hcp Ru (11-23)[1-100] symmetric tilt grain boundary containing Ti, solute coverage of one atom per 0.83 nm²
functional: r2SCAN meta-GGA
remark: not checked against measurements; the host has moments that may be an artifact
free-surface segregation energy from a substitutional site in bulk Ru (negative if bound) (solute at its most stable site on either fracture surface): -0.75 eV